{"formula": "monoclinic NaIn(AsO4)F", "sg": "#15", "xc": "DFT (r2SCAN)", "electrons per atom (filled shells, As 4p)": 1.2, "band centre from the valence band top (filled shells, As 4p) [eV]": -4.13, "electrons per atom (filled shells, O 2p)": 5.0, "band centre from the valence band top (filled shells, O 2p) [eV]": -1.82, "electrons per atom (filled shells, F 2p)": 5.6, "band centre from the valence band top (filled shells, F 2p) [eV]": -3.42}